Simulation summary

When In3Cu2Ti3 (space group P-62m, hexagonal) is calculated with SevenNet-l3i5 (machine-learned potential), the elastic stiffness c44 is 41.38 GPa, the Poisson's ratio (Hill) is 0.343, the longitudinal sound velocity v_l (polycrystalline) is 4.348 km s⁻¹, the v_t (polycrystal) is 2.126 km s⁻¹ and the θ_D^el is 272.2 K. We ran PET-MAD-S 1.6 (machine-learned potential) on Sn3MgC4N8 (space group R-3m, rhombohedral) and found that its elastic stiffness c44 is 16.84 GPa, its Poisson's ratio (Hill) is 0.340, its longitudinal sound velocity v_l (polycrystalline) is 5.034 km s⁻¹, its v_t (polycrystal) is 2.479 km s⁻¹ and its θ_D^el is 337.3 K.